Calculated properties

formula  symmetry  system  method  remark  net spin on all the C atoms [electrons]  net spin on all the Ga atoms [electrons]  net spin on all the S atoms [electrons]  net spin on all the Si atoms [electrons]
4H-SiC  P63mc  Ga on Si's site next to S on C's site, 4H polytype, charge 0, spin 1/2, on the hexagonal site of C and the hexagonal site of Si, about C1 symmetry  r2SCAN on HSE06 geometries  may not be the lowest state of this charge; the cell is far too small for this state; sensitive to the k-mesh  0.24  0.00  0.02  0.73